Computed values

compound  symmetry  functional  result
La₂Mn₂NSi₂  P4₂/nmc  r2SCAN  crystallographic density Dx 5.37 g/cm³; E_coh per atom 4.74 eV per atom; electronic DOS g(EF) 0.761 per eV per atom
BaNiO₅Y₂  Immm  r2SCAN+U+rVV10  crystallographic density Dx 6.17 g/cm³; energy relative to competing phases 9 meV atom⁻¹
PSY  Pnma  r2SCAN+rVV10  crystallographic density Dx 4.25 g/cm³; energy relative to competing phases -61 meV atom⁻¹; E_coh per atom 5.50 eV per atom
Br₃RbYb  P4/mbm  r2SCAN+rVV10  crystallographic density Dx 4.81 g/cm³; energy relative to competing phases 17 meV atom⁻¹; E_coh per atom 3.62 eV per atom
Li₅S₃  I4/mmm  r2SCAN  crystallographic density Dx 1.64 g/cm³; E_coh per atom 3.46 eV per atom
Rh₄Te  P4/nmm  PBE  crystallographic density Dx 11.13 g/cm³; energy relative to competing phases 114 meV atom⁻¹; E_coh per atom 5.08 eV per atom; electronic DOS g(EF) 0.82 per eV per atom
Mn₂O₅Sr₂  Pbam  r2SCAN  crystallographic density Dx 5.41 g/cm³; energy relative to competing phases -34 meV atom⁻¹; E_coh per atom 5.33 eV per atom
GdMg6Pt3  P63/m  r2SCAN  crystallographic density Dx 7.26 g/cm³; energy relative to competing phases 26 meV atom⁻¹; E_coh per atom 3.87 eV per atom; electronic DOS g(EF) 0.33 per eV per atom
F₄KMo  Immm  r2SCAN  crystallographic density Dx 3.58 g/cm³; energy relative to competing phases -35 meV atom⁻¹; E_coh per atom 4.48 eV per atom
AgBr₅Na₄  R3̄m  r2SCAN+rVV10  crystallographic density Dx 3.96 g/cm³; energy relative to competing phases 6 meV atom⁻¹
CCo₆Mn₂  Pm3̄m  r2SCAN  crystallographic density Dx 8.00 g/cm³; E_coh per atom 4.64 eV per atom; electronic DOS g(EF) 0.88 per eV per atom
AgCoCsTe₂  Cccm  r2SCAN+rVV10  crystallographic density Dx 6.00 g/cm³; energy relative to competing phases 22 meV atom⁻¹; E_coh per atom 3.29 eV per atom
CoF₆LiPd  R3  r2SCAN  crystallographic density Dx 4.38 g/cm³; energy relative to competing phases 41 meV atom⁻¹; E_coh per atom 3.88 eV per atom
Au₃Rb₂  R3̄m  r2SCAN  crystallographic density Dx 7.09 g/cm³; E_coh per atom 2.61 eV per atom; electronic DOS g(EF) 0.289 per eV per atom
MnO₄Ti  I4₁md  r2SCAN+U  crystallographic density Dx 4.67 g/cm³; energy relative to competing phases 22 meV atom⁻¹
Ga₂OsTa  Cmcm  r2SCAN  crystallographic density Dx 13.60 g/cm³; E_coh per atom 5.48 eV per atom; electronic DOS g(EF) 0.47 per eV per atom
KCr2F6  P212121  r2SCAN+U  crystallographic density Dx 2.90 g/cm³; energy relative to competing phases 56 meV atom⁻¹
V2RuB2  P4/mbm  r2SCAN  crystallographic density Dx 7.51 g/cm³; energy relative to competing phases 61 meV atom⁻¹; E_coh per atom 6.28 eV per atom; electronic DOS g(EF) 0.70 per eV per atom
Cd₄MnS₅  R3m  r2SCAN  crystallographic density Dx 4.49 g/cm³; energy relative to competing phases 12 meV atom⁻¹; E_coh per atom 3.09 eV per atom
Br₆CuRb₂  C2/c  r2SCAN  crystallographic density Dx 3.47 g/cm³; energy relative to competing phases 58 meV atom⁻¹; E_coh per atom 2.50 eV per atom
CuHf₅Os₃Ta  P4/nmm  r2SCAN  crystallographic density Dx 16.22 g/cm³; energy relative to competing phases 108 meV atom⁻¹; E_coh per atom 7.20 eV per atom; electronic DOS g(EF) 0.87 per eV per atom
AlCl₂I₂Na  P3₁21  PBE  crystallographic density Dx 2.49 g/cm³; energy relative to competing phases 25 meV atom⁻¹; E_coh per atom 2.95 eV per atom
NaFePt2O6  P21/m  r2SCAN+U  crystallographic density Dx 7.05 g/cm³; energy relative to competing phases 68 meV atom⁻¹
As₂Ir₂Na  I4/mmm  r2SCAN  crystallographic density Dx 9.34 g/cm³; E_coh per atom 4.64 eV per atom; electronic DOS g(EF) 0.26 per eV per atom